Calculated properties

4H-SiC(11-20):H surface, neutral As atom on Si's site, cell area 1.07 nm² / rev-vdW-DF2//r2SCAN+rVV10 (remark: r2SCAN+rVV10 missed its lab check) / segregation energy from the fifth atomic layer to the top atomic layer, negative if favourable -0.81 eV / segregation energy from the fifth atomic layer to the second atomic layer (negative if favourable) 0.08 eV / segregation energy to the third atomic layer referenced to the fifth, negative if favourable 0.02 eV / segregation energy from the fifth atomic layer to the fourth atomic layer (negative if favourable) 0.00 eV / segregation energy from the fifth atomic layer to the top atomic layer, with that site's H gone to the gas as ½ H2 (negative if favourable) -2.48 eV
clean GaN (11-20), neutral B atom on Ga's site, 1.14 nm² supercell / HSE06-D3(BJ)//r2SCAN+rVV10 (remark: r2SCAN+rVV10 missed its lab check) / segregation energy from the fifth atomic layer to the top atomic layer (negative if favourable) -2.23 eV / E_seg (atomic layer 5 → 2, negative = favorable) -0.41 eV / total-energy difference E3 − E5 for segregation from the fifth to the third atomic layer -0.01 eV / energy change on moving the substituent from the fifth atomic layer to the fourth (negative if favourable) -0.10 eV